Simulation summary

Formula	Symmetry	Theory	Remark	Formation energy [eV/atom]
LaY₃Hf₄O₁₄	R3̄m, rhombohedral	LAK	doubtful: it includes the strain energy of another functional's geometry	-4.0